Computed values

Q: What does r2SCAN+U give for CoSc2ZrO6 (P-1)?
A: The maximum on-site magnetic moment is 2.61 μ_B, the saturation magnetisation μ_0M_s is 0.00 T and the ferromagnetic stabilization energy relative to the lowest competing magnetic order is -1 meV per magnetic atom.

Task: estimate the r2SCAN+U result for CuFeHf2O6 (P2_1/c).
Answer: maximum on-site magnetic moment 3.68 μ_B, saturation magnetisation μ_0M_s 0.00 T and ferromagnetic stabilization energy relative to the lowest competing magnetic order -92 meV per magnetic atom

Q: What does r2SCAN+U give for ZnNi2ZrO5 (Pc)?
A: The maximum on-site magnetic moment is 1.68 μ_B, the saturation magnetisation μ_0M_s is 0.00 T and the ferromagnetic stabilization energy relative to the lowest competing magnetic order is -80 meV per magnetic atom.

Task: estimate the r2SCAN+U+rVV10 result for CuCrF8 (I4/m) (remark: the magnetic order is undecided).
Answer: maximum on-site magnetic moment 1.14 μ_B, saturation magnetisation μ_0M_s 0.09 T and ferromagnetic stabilization energy relative to the lowest competing magnetic order -83 meV per magnetic atom

Q: What does r2SCAN+rVV10 give for VPS3 (R-3)?
A: The maximum on-site magnetic moment is 2.23 μ_B, the saturation magnetisation μ_0M_s is 0.00 T and the ferromagnetic stabilization energy relative to the lowest competing magnetic order is -282 meV per magnetic atom.

Q: What does r2SCAN+U give for VSiO3 (Cmcm)?
A: The maximum on-site magnetic moment is 2.26 μ_B, the saturation magnetisation μ_0M_s is 0.00 T and the ferromagnetic stabilization energy relative to the lowest competing magnetic order is -108 meV per magnetic atom.

Q: What does r2SCAN give for NiMoN2 (R3m)?
A: The maximum on-site magnetic moment is 1.43 μ_B, the saturation magnetisation μ_0M_s is 0.00 T, the absolute value of the spin polarization at E_F is 0.00 % and the ferromagnetic stabilization energy relative to the lowest competing magnetic order is -74 meV per magnetic atom.

Q: What does r2SCAN give for Mn2ZnAl (I4/mmm) (remark: the magnetic order is undecided)?
A: The maximum on-site magnetic moment is 3.20 μ_B, the saturation magnetisation μ_0M_s is 1.32 T, the absolute value of the spin polarization at E_F is 52 % and the ferromagnetic stabilization energy relative to the lowest competing magnetic order is 0.0 meV per magnetic atom.